Fe single atom on a free-standing 1H-WS2 monolayer with a single O-for-S substitution in the top S layer was studied in RPBE on r2SCAN+rVV10 geometries (remark: not checked against measurements; the path crosses beside the opening; assumes that the spin changes freely), where its permeation barrier through the sheet from the upper side, relative to the adsorption site where the atom lands equals 2.41 eV and its Ea for penetration of the sheet from below, from the landing site equals 2.84 eV. Within r2SCAN+rVV10, V single atom on a free-standing 1H-WS2 monolayer with a single O-for-S substitution in the top S layer (remark: not checked against measurements; assumes that the spin changes freely) is found to have a permeation barrier through the sheet from the upper side, relative to the adsorption site where the atom lands of 3.47 eV and an Ea for penetration of the sheet from below, from the landing site of 3.30 eV. Within r2SCAN+rVV10, Zn single atom on a free-standing 1H-MoSe2 monolayer with a single O-for-Se substitution in the top Se layer (remark: not checked against measurements) is found to have a permeation barrier through the sheet from the upper side, relative to the adsorption site where the atom lands of 3.52 eV and an Ea for penetration of the sheet from below, from the landing site of 3.24 eV. Within RPBE on r2SCAN+rVV10 geometries, a single Mn adatom on free-standing pristine monolayer 1H-WSe2 under 4% biaxial tensile strain (remark: not checked against measurements; a trap on the path costs more to leave; assumes that the spin changes freely) is found to have a through-sheet diffusion barrier from where the atom lands of 0.54 eV. one Sr atom on free-standing monolayer h-BN with a four-atom hole (one N and its three neighbours) whose 6 rim atoms each carry one H was studied in r2SCAN+rVV10 (remark: not checked against measurements), where its through-sheet diffusion barrier from where the atom lands equals 1.44 eV. Within r2SCAN+rVV10, one scandium atom on an unsupported 1H-WSe2 monolayer with two neighbouring columns of selenium removed (remark: not checked against measurements; leaving the opening costs more) is found to have a through-sheet diffusion barrier from where the atom lands of 1.02 eV and a permeation barrier across the sheet, referenced to the lowest-energy site of 1.11 eV. one Ga atom on a free-standing 1H-WSe2 sheet with a WSe3 vacancy complex cut from the top side, three Se neighbours of the missing W being absent was studied in r2SCAN+rVV10 (remark: not checked against measurements; a trap on the path costs more to leave; from below, a trap on the path costs more to leave; leaving the opening costs more), where its permeation barrier through the sheet from the upper side, relative to the adsorption site where the atom lands equals 0.39 eV and its Ea for penetration of the sheet from below, from the landing site equals 0.28 eV. one Ca atom on unsupported 1H-MoS2 monolayer with three S columns removed around a single ring was studied in HSE06+rVV10 on r2SCAN+rVV10 geometries (remark: not checked against measurements), where its through-sheet diffusion barrier from where the atom lands equals 2.95 eV. Within HSE06+rVV10 on r2SCAN+rVV10 geometries, one Nb atom on free-standing monolayer 1T-SnS2 with two S vacancies, one in each face and as close as they can be (remark: not checked against measurements; a trap on the path costs more to leave) is found to have a through-sheet diffusion barrier from where the atom lands of 1.90 eV. Within r2SCAN+rVV10, Mn on free-standing 1L h-BN with a V_B under +4% biaxial strain (tensile) (remark: not checked against measurements; leaving the opening costs more) is found to have a through-sheet diffusion barrier from where the atom lands of 0.18 eV. one V atom on free-standing monolayer 1H-WSe2 with two neighbouring empty Se columns was studied in HSE06+rVV10 on r2SCAN+rVV10 geometries (remark: not checked against measurements; leaving the opening costs more), where its through-sheet diffusion barrier from where the atom lands equals 1.19 eV. an isolated Cs atom on suspended single-layer h-BN containing a hexavacancy (one hexagonal ring removed) was studied in rev-vdW-DF2 on r2SCAN+rVV10 geometries (remark: not checked against measurements; leaving the opening costs more), where its through-sheet diffusion barrier from where the atom lands equals 0.27 eV. Within rev-vdW-DF2 on r2SCAN+rVV10 geometries, Cu adatom on free-standing 1H-WSe2 monolayer with a W monovacancy (remark: not checked against measurements; assumes that the spin changes freely; leaving the opening costs more) is found to have a permeation barrier through the sheet from the upper side, relative to the adsorption site where the atom lands of 0.10 eV and an Ea for penetration of the sheet from below, from the landing site of 0.10 eV. one Nb atom on free-standing monolayer 1T-PtS2 with two S vacancies, one in each face and as close as they can be was studied in RPBE on r2SCAN+rVV10 geometries (remark: not checked against measurements; may not be converged; the empty opening is metastable; a trap on the path costs more to leave), where its through-sheet diffusion barrier from where the atom lands equals 0.46 eV. one O atom on suspended graphene with a hexavacancy whose 6 rim carbons are each passivated by one F was studied in rev-vdW-DF2 on r2SCAN+rVV10 geometries (remark: r2SCAN+rVV10 missed the one such barrier measured; only between two bound sites, not for getting free; partly strain, at r2SCAN+rVV10's lattice constant), where its permeation barrier across the sheet relative to the landing site equals 0.92 eV. Within r2SCAN+rVV10, one Pb adatom on free-standing monolayer h-BN with a four-atom hole (one N and its three neighbours) whose 6 rim atoms are replaced by O (remark: not checked against measurements; assumes that the spin changes freely) is found to have a through-sheet diffusion barrier from where the atom lands of 1.18 eV. Within RPBE-D3(0) on r2SCAN+rVV10 geometries, one Si atom on free-standing monolayer 1H-MoS2 with two S vacancies, one in each face and as close as they can be (remark: r2SCAN+rVV10 missed the one such barrier measured; bonds of the sheet break open; only between two bound sites, not for getting free; assumes that the spin changes freely; partly strain, at r2SCAN+rVV10's lattice constant) is found to have a permeation barrier across the sheet relative to the landing site of 2.65 eV. Zr single atom on a free-standing 1H-MoTe2 monolayer with a single O-for-Te substitution in the top Te layer was studied in RPBE on r2SCAN+rVV10 geometries (remark: not checked against measurements; a trap on the path costs more to leave; from below, a trap on the path costs more to leave; assumes that the spin changes freely), where its permeation barrier through the sheet from the upper side, relative to the adsorption site where the atom lands equals 1.89 eV and its Ea for penetration of the sheet from below, from the landing site equals 0.21 eV. one V atom on suspended single-layer h-BN with a 21.8° tilt GB made of 5-7 rings, N-N bonded was studied in r2SCAN+rVV10 (remark: not checked against measurements; a trap on the path costs more to leave; from below, a trap on the path costs more to leave), where its permeation barrier through the sheet from the upper side, relative to the adsorption site where the atom lands equals 0.76 eV and its Ea for penetration of the sheet from below, from the landing site equals 0.77 eV. Within RPBE on r2SCAN+rVV10 geometries, single Cd atom on free-standing ML 1T-TiS2 with a top-bottom S vacancy pair at the shortest possible separation (remark: not checked against measurements; the empty opening is metastable; assumes that the spin changes freely) is found to have a through-sheet diffusion barrier from where the atom lands of 1.98 eV. Within rev-vdW-DF2 on r2SCAN+rVV10 geometries, lone Zr adatom on a suspended h-BN sheet, one layer thick, with a tetravacancy of one N and its three neighbours, its 6 edge atoms each saturated with one H (remark: not checked against measurements; assumes that the spin changes freely) is found to have a through-sheet diffusion barrier from where the atom lands of 0.80 eV. one Sr atom on free-standing monolayer 1H-MoTe2 with one Te vacancy in the upper face was studied in rev-vdW-DF2 on r2SCAN+rVV10 geometries (remark: not checked against measurements; from below, a trap on the path costs more to leave; assumes that the spin changes freely), where its permeation barrier through the sheet from the upper side, relative to the adsorption site where the atom lands equals 4.64 eV and its Ea for penetration of the sheet from below, from the landing site equals 2.73 eV. Within rev-vdW-DF2 on r2SCAN+rVV10 geometries, one In atom on free-standing pristine monolayer 1H-MoS2, at 6% biaxial tension (remark: not checked against measurements) is found to have a through-sheet diffusion barrier from where the atom lands of 3.67 eV. single Zr atom on free-standing ML 1T-SnS2 with a top-bottom S vacancy pair at the shortest possible separation was studied in HSE06+rVV10 on r2SCAN+rVV10 geometries (remark: not checked against measurements; a trap on the path costs more to leave), where its through-sheet diffusion barrier from where the atom lands equals 1.97 eV. Within r2SCAN+rVV10, a single Cs adatom on suspended graphene containing a divacancy with its 4 edge atoms alternately replaced by N and O (remark: not checked against measurements) is found to have a through-sheet diffusion barrier from where the atom lands of 6.37 eV. Within rev-vdW-DF2 on r2SCAN+rVV10 geometries, one Ca atom on free-standing pristine monolayer 1H-MoSe2 (remark: not checked against measurements; assumes that the spin changes freely) is found to have a through-sheet diffusion barrier from where the atom lands of 3.79 eV. one Pb atom on free-standing monolayer 1T-TiS2 with two S vacancies, one in each face and as close as they can be was studied in HSE06+rVV10 on r2SCAN+rVV10 geometries (remark: not checked against measurements; the empty opening is metastable), where its through-sheet diffusion barrier from where the atom lands equals 1.56 eV. one Ga atom on an unsupported 1H-MoS2 monolayer in which a single Mo is replaced with Re was studied in rev-vdW-DF2 on r2SCAN+rVV10 geometries (remark: not checked against measurements), where its through-sheet diffusion barrier from where the atom lands equals 4.28 eV. Within rev-vdW-DF2 on r2SCAN+rVV10 geometries, single Ca atom on freestanding InSe monolayer with one Se vacancy in the top Se layer (remark: not checked against measurements; from below, a trap on the path costs more to leave; leaving the opening costs more) is found to have a permeation barrier through the sheet from the upper side, relative to the adsorption site where the atom lands of 1.11 eV and an Ea for penetration of the sheet from below, from the landing site of 1.63 eV. Within RPBE on r2SCAN+rVV10 geometries, one Na atom on free-standing pristine monolayer 1H-WSe2, at 6% biaxial tension (remark: not checked against measurements) is found to have a through-sheet diffusion barrier from where the atom lands of 3.22 eV. Within rev-vdW-DF2 on r2SCAN+rVV10 geometries, one Cr adatom on free-standing monolayer 1H-MoS2 with two S vacancies, one per face at the closest possible separation, under 2% biaxial tensile strain (remark: not checked against measurements; the top is a crossing of two electronic states; assumes that the spin changes freely) is found to have a through-sheet diffusion barrier from where the atom lands of 1.48 eV. Within RPBE on r2SCAN+rVV10 geometries, one V atom on a free-standing 1H-MoSe2 sheet with a MoSe3 vacancy complex cut from the top side, three Se neighbours of the missing Mo being absent (remark: not checked against measurements; leaving the opening costs more) is found to have a permeation barrier through the sheet from the upper side, relative to the adsorption site where the atom lands of 0.80 eV and an Ea for penetration of the sheet from below, from the landing site of 0.80 eV.